Computed values

- B7NP6 (I-4m2): DFT (LDA) (remark: doubtful: it includes the strain energy of another functional's geometry) formation energy -0.5 eV/atom
- Ru2LaCP (Cmcm): DFT (r2SCAN) (remark: doubtful: it includes the strain energy of another functional's geometry) formation energy -0.7 eV/atom